Simulation summary

r2SCAN+rVV10 with HSE06 band edges predicts that Ag on In's site in AgInTeSe in Cc (in the growth that favours it most) (remark: further charges may be stable) has a formation energy with Fermi level at valence band top (charge 0) of 1.41 eV, a formation energy with Fermi level at valence band top (charge -1) of 1.52 eV and a formation energy with Fermi level at valence band top (charge -2) of 2.38 eV.
r2SCAN predicts that a neutral V_Ga center in Heusler Ni2TiGa (Ga-rich) (remark: ends as Ni on Ga's site beside a vacancy of Ni) has a unrelaxed formation energy of 3.19 eV and a change of net moment of 0.0 μB.
r2SCAN+rVV10 predicts that the (10-11) surface of PbSnTe2 in R-3m (top layer a half-occupied layer of Pb, then Te) has a tensile surface stress averaged over directions of 0.0 N/m.
r2SCAN gives the (21-34) surface of Gd6MoO12 in R-3 (top layer GdO2, then Gd4MoO8) a moment within spheres of topmost atoms (Gd) of 6.80 μB.
DD-RSH-CAM predicts that a V_O center in LuAG (lutetium aluminium garnet) (remark: further charges may be stable) has a transition level above valence band (+2/+1) of 4.76 eV, a transition level below conduction band (+2/+1) of 3.77 eV, a transition level above valence band (+1/0) of 5.14 eV and a transition level below conduction band (+1/0) of 3.39 eV.
r2SCAN gives the (103) surface of ScRuSn in I4/mmm (top layer a half-occupied layer of Ru, then Sc) a tensile surface stress averaged over directions of 0.4 N/m.
r2SCAN gives a chemically disordered alloy of ZnGeAs0.75P1.25 in I-42d a volume of 20.8 Å³/atom.
r2SCAN with HSE06 band edges predicts that a Cl_O center in K3(CO3)F in R-3c has a unpaired electrons (charge +1) of 0.00, a unpaired electrons (charge 0) of 1 and a unpaired electrons (charge -1) of 0.00.
HSE06 predicts that a V_O center in Ba2CaC6O6N6 in R-3 (remark: further charges may be stable) has a transition level above valence band (+2/+1) of 0.82 eV, a transition level below conduction band (+2/+1) of 5.21 eV, a transition level above valence band (+1/0) of 2.25 eV, a transition level below conduction band (+1/0) of 3.78 eV, a transition level above valence band (0/-1) of 5.49 eV and a transition level below conduction band (0/-1) of 0.54 eV.
DD-RSH-CAM predicts that a Te_Cd center in ordered CdTe0.25Se0.75 in P-43m has a transition level above valence band (+2/+1) of 0.63 eV, a transition level below conduction band (+2/+1) of 1.21 eV, a transition level above valence band (+1/0) of 0.87 eV and a transition level below conduction band (+1/0) of 0.97 eV.
r2SCAN+rVV10 predicts that a chemically disordered alloy of Sn0.5Y0.5Te in Fm-3m (remark: The cell didn't keep the structure that is given, since its atoms moved up to 3.8 Å from their sites and it was strained by 8%, so its values are those of a distorted form) has a mean lengths of the given structures bonds (Sn–Te) of 3.73 Å and a mean lengths of the given structures bonds (Y–Te) of 3.17 Å.
r2SCAN+rVV10 with HSE06 band edges gives a Sn_In center in AgIn3P2Se2 in P-4m2 (Wyckoff 1d, x = 0, y = 0, z = 0.5) a transition level above valence band (+1/0) of 0.93 eV and a transition level below conduction band (+1/0) of 0.01 eV.
HSE06 gives Ag vacancy in C6H6AgNO3S in P21/c (remark: further charges may be stable) a transition level above valence band (0/-1) of 0.95 eV and a transition level below conduction band (0/-1) of 3.27 eV.
r2SCAN+U gives the (210) surface of NiHfF6 in Fm-3m (top layer F (out of NiHfF4), then a half-occupied layer of F, NiHfF3 (out of NiHfF4) and 2 F) an outer atoms move out from slab middle (F) of -0.02 Å.
r2SCAN with HSE06 band edges gives a V_Sr center in SrNb4O11 in P6322 (in the growth regime where the defect forms most readily) (remark: further charges may be stable) a formation energy with Fermi level at valence band top (charge +2) of 0.76 eV, a formation energy with Fermi level at valence band top (charge +1) of 2.11 eV, a formation energy with Fermi level at valence band top (charge 0) of 3.79 eV and a formation energy with Fermi level at valence band top (charge -2) of 5.84 eV.
r2SCAN+rVV10 predicts that the (100) surface of La2PS in P4/mmm (top layer a half-occupied layer of LaS, then LaP) has a surface energy of 1.21 J/m2.
r2SCAN predicts that the (001) surface of ScAgAu3 in Cm (top layer Ag, then Au) has a work function of 4.33 eV.
r2SCAN predicts that a chemically disordered alloy of Zn0.733Pd0.267S in F-43m has a formation energy of -0.71 eV/atom.
HSE06 predicts that a V_Mg center in Na4MgTeO6 in C2 (remark: further charges may be stable) has a transition level above valence band (+3/+2) of 0.16 eV, a transition level below conduction band (+3/+2) of 4.45 eV, a transition level above valence band (+2/-1) of 1.19 eV, a transition level below conduction band (+2/-1) of 3.41 eV, a transition level above valence band (-1/-2) of 1.86 eV and a transition level below conduction band (-1/-2) of 2.75 eV.
r2SCAN gives the (010) surface of La2ScRhO6 in P21/c (top layer 2 O, then La) an outer atoms move out from slab middle (O) of -0.28 Å.
r2SCAN gives a neutral V_Sc center in Sc4SbSe2 in Cmcm (4a position, fractional coordinates 0, 0, 0, scandium-rich environment) (remark: Another defect let the crystal relax to a form that is 6 meV per atom lower, so the crystal may be unstable, though in a metal so small a gain may come from the sampling of k-points) a formation energy of 0.79 eV.
r2SCAN predicts that the (10-10) surface of Cu2Al3 in P-3m1 (top layer Al, then CuAl and, on the other side, top layer CuAl, then CuAl) has a mean surface energy of 1.37 J/m² and a mean tensile surface stress averaged over directions of 1.8 N/m.
r2SCAN gives the (100) surface of Ca4Pt3Au in P4/mmm (top layer Ca2PtAu, then Ca2Pt2 and, on the other side, top layer Ca2Pt2, then Ca2PtAu) a mean surface energy of 0.81 J/m² and a mean tensile surface stress averaged over directions of 1.1 N/m.
r2SCAN gives the (010) surface of Ca2RhCuGa in Imm2 (ending in Ca over RhCuGa) a surface energy of 0.72 J/m2.